First-principles data

1. corundum (Al2O3), selenium replacing oxygen (Se(O)), spin-polarized, total moment 0 μB at charge state +2 and 1 μB at charge state +1: HISS (remark: one charge is never the lowest (negative U); a lower electronic state was found; one vibration describes it poorly; such values missed their lab check) Huang Rhys factor (charge +2, from the geometry of charge +1) 60, effective phonon energy (charge +2, along the +2/+1 configuration coordinate) 39 meV, Huang Rhys factor (charge +1, from the geometry of charge +2) 97, effective phonon energy (charge +1, along the +2/+1 configuration coordinate) 27 meV, emission width at 0 K (electron capture at charge +2) 0.70 eV
2. elementary step CHCHCHCCHO* + * → CHCHCHCCO* + H* on Cu(111): harmonic transition-state theory on r2SCAN+rVV10//rev-vdW-DF2 (remark: the same calculation in rev-vdW-DF2 missed its lab check on barriers) log10 of the forward rate constant in s⁻¹ (200 °C) 4.9, log10 of the forward rate constant in s⁻¹ (300 °C) 6.4, log10 of the forward rate constant in s⁻¹ (400 °C) 7.6, log10 of the backward rate constant in s⁻¹ (300 °C, per site at unit coverages) 7.7